First-principles data

Crystal & Case & Method & Remark & Formation energy E_f [eV] \\
\hline
Ti2CF2 & neutral Ti vacancy in a sheet, 45-atom cell, from the pure elements & DFT (PBEsol) & doubtful & 3.65 \\